Simulation summary

* gas-phase dissociative electron attachment e⁻ + Hf(OMe)4(AsH3) → Hf(OMe)3(AsH3)⁻ (rearranged) + OCH3: B2GP-PLYP-D3(BJ)//ωB97X-D3(BJ) (remark: not checked against measurements) thermodynamic threshold energy at 0 K 4.65 eV
* gas-phase dissociative ionization e⁻ + Ga(acac)3 → Ga(acac)2 + acac⁺ (rearranged) + 2 e⁻, acac: acetylacetonato: PBE0-D3(BJ)//ωB97X-D3(BJ) (remark: not checked against measurements) thermodynamic threshold energy at 0 K 12.36 eV
* electron-impact ion-pair formation from gas-phase CHCl giving CH⁺ and Cl⁻: PBE0-D3(BJ)//ωB97X-D3(BJ) (remark: not checked against measurements; a ground state's spin is unsure) thermodynamic threshold energy at 0 K 11.59 eV
* gas-phase dissociative ionization e⁻ + C6F12O → i-C3F7 + CF3CF2CO⁺ + 2 e⁻, parent molecule: perfluoro(2-methyl-3-pentanone): B2GP-PLYP-D3(BJ)//ωB97X-D3(BJ) (remark: this method's mean absolute error is over its lab check's limit) thermodynamic threshold energy at 0 K 11.67 eV